- Hg2TeO5 (Pna21): r2SCAN formation energy -0.76 eV per atom
- NiBi3 (Im-3): r²SCAN+rVV10 bulk modulus 71 GPa
- Zr4N5 (I4/m), (310) surface plane: r2SCAN adsorption energy of whole H2 in r2SCAN -0.14 eV
- Mg3MoN4 (Pmn2_1): r²SCAN+rVV10 magnetic moment 0.00 μB per atom